We ran r2SCAN+rVV10 on MnAg2GeTe4 [Pmn2_1] and found that its electron density-of-states effective mass is 1.1 m_e, its CB effective density of states at 300 K is 2.8e+19 cm^-3, its separation between the lowest conduction band and the next one of the same spin is 0.00 eV, its hole effective mass mh* is 0.66 m_e, its mdh* is 1.0 m_e and its effective valence band density of states (300 K) is 2.6e+19 cm^-3. When PtNi2B [Cmcm] is calculated with r2SCAN meta-GGA, the elastic tensor component C11 is 325 GPa, the elastic tensor component C12 is 228 GPa, the elastic tensor component C13 is 225 GPa, the elastic tensor component C22 is 320 GPa, the elastic tensor component C23 is 197 GPa and the elastic tensor component C33 is 281 GPa. When Y6As2P3Se [C2/m] is calculated with r2SCAN meta-GGA (remark: metallic, and in good metals electrons carry most of the heat), the bulk modulus divided by modulus of rigidity is 1.42, the longitudinal wave speed cL is 5.81 km/s, the shear wave velocity is 3.51 km/s, the Debye sound velocity vD is 3.88 km/s, the Debye temperature θD is 402 K and the amorphous limit of the lattice thermal conductivity is 0.87 W/m-K. We ran r2SCAN meta-GGA on GaZn3Pt4Y2 [P-4m2] and found that its worst-axis ρ0λ is 18.0 ×10⁻¹⁶ Ω m². We ran r2SCAN+U on Ni3B7O13Cl [F-43c] and found that its closest B–O contact distance is 1.43 Å, its closest Ni–O contact distance is 2.01 Å and its closest Ni–Cl contact distance is 3.00 Å. We ran r2SCAN meta-GGA on U3ZnNa4N8 [R-3m] and found that its formation energy relative to the convex hull is 30 meV atom⁻¹, its cohesion energy is 4.74 eV per atom, its ρ is 7.26 g cm⁻³ and its spin-orbit-corrected formation energy per atom is -0.999 eV per atom. When Cu4Sc2As5 [I4/mmm] is calculated with r2SCAN meta-GGA, the partial DOS of Sc 3d states at EF per eV and Sc atom is 0.30, the partial DOS of Cu 3d states at EF per eV and Cu atom is 0.19, the partial DOS of As 4s states at EF per eV and As atom is 0.022 and the partial DOS of As 4p states at EF per eV and As atom is 0.39. When La8AuSn2 [C2/m] is calculated with r2SCAN meta-GGA, the plasma energy ħω_p is 1.95 eV, the Fermi velocity vF (rms) is 2.17 ×10⁵ m/s, the ρ0 × λ is 30.2 ×10⁻¹⁶ Ω m², the ωp,min is 1.54 eV, the largest intraband plasma frequency is 2.19 eV and the electrical resistivity times electron mean free path (ρ·λ) for transport along the best axis is 25.0 ×10⁻¹⁶ Ω m². We ran r2SCAN meta-GGA on VNb2Ta [P4/mmm] and found that its plasma energy ħω_p is 5.17 eV, its Fermi velocity vF (rms) is 3.61 ×10⁵ m/s, its ρ0 × λ is 7.50 ×10⁻¹⁶ Ω m², its ωp,min is 4.35 eV, its largest intraband plasma frequency is 5.53 eV and its electrical resistivity times electron mean free path (ρ·λ) for transport along the best axis is 6.42 ×10⁻¹⁶ Ω m². When Cr2GeC [R-3m] is calculated with r2SCAN meta-GGA, the V/N is 12.1 Å3/atom. When MnCa5N5 [Pbcm] is calculated with r2SCAN meta-GGA, the largest sphere-integrated spin magnetic moment is 1.51 μB and the E(best non-AM order) − E(best AM order) is -8.6 meV per magnetic atom. When (H3O)Sc(H5O2)F5·2H2O [Pc] is calculated with r2SCAN+rVV10 shifted to the HSE06 gap, the n (E ∥ b, λ = 589 nm) is 1.41, the refractive index (589 nm, nearly ⊥ bc plane) is 1.42 and the refractive index at 589 nm at 8° to the c axis is 1.43. When Mg4YBa3 [P4/mmm] is calculated with r2SCAN meta-GGA, the bulk modulus is 21 GPa. When TlKH2Cl4 [I422] is calculated with r2SCAN + spin-orbit coupling, the valence-band spin splitting is 0.00 meV, the conduction-band spin splitting is 420 meV and the conduction-band spin-splitting coefficient α is 1.2 eV Å. We ran r2SCAN meta-GGA on CdHgNa2F8 [P-1] and found that its closest Hg–F contact distance is 2.04 Å, its closest Cd–F contact distance is 2.10 Å and its closest Na–F contact distance is 2.31 Å. We ran r2SCAN+rVV10 on BiSr2S4 [Pbam] and found that its formation enthalpy is -1.50 eV per atom.